Formula, Symmetry, System, Method, Remark, Result
α-quartz silica, -, "Zr on the Si site paired with an interstitial H atom, μ_tot(q = 0) = 1 μB, μ_tot(q = -1) = 0 μB, q = -1 in a metastable atomic configuration", HSE, one charge is never the lowest (negative U), ε(0/-1) − Ev 5.48 eV; Ec − ε(0/-1) 2.34 eV
rutile SnO2, P42/mnm, "Os on Sn's site, net spin 0 μB at charge +2 and 1 μB at charge +1, in a metastable form at charge +1", HISS, a lower electronic state was found; this method missed its lab check, ε(+2/+1) − Ev 1.44 eV; Ec − ε(+2/+1) 2.61 eV